amorphous Ga-Sn oxide (Ga:Sn = 1:1) was studied in DD-PBE0 (remark: a learned potential made the glass; larger cells give narrower gaps), where its computed Eg including tail states equals 3.62 eV.